Calculations on trigonal Hg1 I6 Pa1 Sn1 (space group P$\bar{3}$1c) with r²SCAN+rVV10 yield a minimum protactinium–iodine bond distance d$_{min}$ of 3.04 Å, a minimum tin–iodine bond distance d$_{min}$ of 3.15 Å and a minimum mercury–iodine bond distance d$_{min}$ of 3.56 Å.